{"compound": "Al₂FeLaO₆", "space_group": "P4/mmm", "method": "SevenNet-0 (machine-learned potential)", "remark": "not the ground state", "lowest optical phonon frequency at Γ (imaginary shown as negative) [1/cm]": -242.9}
{"compound": "cubic HfO₂", "space_group": "Fm3̄m", "method": "revPBE", "lowest optical phonon frequency at Γ (imaginary shown as negative) [1/cm]": 205.8, "mean clamped-ion dielectric constant": 5.280, "static refractive index n(0) averaged over directions": 2.298, "refractive index difference ne − no": 0.000, "measured": "HfO2 (phase not stated): electronic permittivity 4 (from refractive index squared), refractive index 1.95 (infrared)"}
{"compound": "ordered AlP₀.₅Sb₀.₅", "space_group": "R3m", "system": "(0001) plane strained biaxially by -0.5%", "method": "PBE", "lowest optical phonon frequency at Γ (imaginary shown as negative) [1/cm]": 74.35}
{"compound": "ordered Cd₀.₂₅Hg₀.₇₅S₀.₂₅Te₀.₇₅", "space_group": "Pmm2", "method": "Stillinger-Weber (force field)", "lowest optical phonon frequency at Γ (imaginary shown as negative) [1/cm]": 42.10}
{"compound": "IrCuCd4Al2", "space_group": "R3m", "method": "SevenNet-l3i5 (machine-learned potential)", "lowest optical phonon frequency at Γ (imaginary shown as negative) [1/cm]": -26.68}
{"compound": "AlCuNiAg", "space_group": "P4mm", "method": "MACE-MPA-0 (machine-learned potential)", "lowest optical phonon frequency at Γ (imaginary shown as negative) [1/cm]": 114.9}
{"compound": "Ca2AsCl", "space_group": "P3m1", "method": "PET-MAD-S 1.6 (machine-learned potential)", "lowest optical phonon frequency at Γ (imaginary shown as negative) [1/cm]": 90.40}
{"compound": "Bi2O2Se", "space_group": "I4/mmm", "system": "+1.2% biaxial strain in the (110) plane", "method": "PBEsol", "lowest optical phonon frequency at Γ (imaginary shown as negative) [1/cm]": 36.92}
{"compound": "AlGa₂As₃", "space_group": "Imm2", "system": "under uniaxial strain of +1.6% in the [010] direction, other dimensions fixed", "method": "GFN1-xTB (tight binding)", "lowest optical phonon frequency at Γ (imaginary shown as negative) [1/cm]": 62.40}
{"compound": "ZrCoNiSi2", "space_group": "I-4m2", "method": "SevenNet-0 (machine-learned potential)", "lowest optical phonon frequency at Γ (imaginary shown as negative) [1/cm]": 123.3}
{"compound": "TaKO₃", "space_group": "Pm3̄m", "system": "(111) plane strained biaxially by +0.8%", "method": "PBEsol", "remark": "doubtful", "lowest optical phonon frequency at Γ (imaginary shown as negative) [1/cm]": 50.62}
{"compound": "MgZnPI", "system": "sheet", "method": "LDA", "lowest optical phonon frequency at Γ (imaginary shown as negative) [1/cm]": 29.06}
{"compound": "Ag₇InO₄", "space_group": "P2/m", "method": "MACE-MPA-0 (machine-learned potential)", "lowest optical phonon frequency at Γ (imaginary shown as negative) [1/cm]": 17.64}
{"compound": "CrKP₂O₇", "space_group": "C2", "method": "PET-OMat-S (machine-learned potential)", "lowest optical phonon frequency at Γ (imaginary shown as negative) [1/cm]": 28.20}
{"compound": "BiTeCl", "space_group": "P6₃mc", "method": "r²SCAN+D3(BJ)", "lowest optical phonon frequency at Γ (imaginary shown as negative) [1/cm]": 19.02}
{"compound": "PtW₂", "space_group": "Fm3̄m", "method": "EAM (force field)", "lowest optical phonon frequency at Γ (imaginary shown as negative) [1/cm]": 144.3}